DFT results

LAK on r²SCAN geometries predicts that a Ga atom (bonded to 4 O; 3.67 Å from the defect) at an O vacancy holding one H (charge -1; as H on metal; the missing O was bonded to 1 In and 3 Ga; nearest metals Ga at 2.0 Å, Ga at 2.2 Å, Ga at 2.5 Å, In at 2.5 Å and In at 2.9 Å) in a-InGaZnO4 (remark: such values missed their lab check; a learned potential made the glass; metals trap two of the electrons, and in HSE06 such forms are almost never as stable as charge +1) has a quadrupole interaction constant C_Q of the ⁷¹Ga nucleus of 18.3 MHz.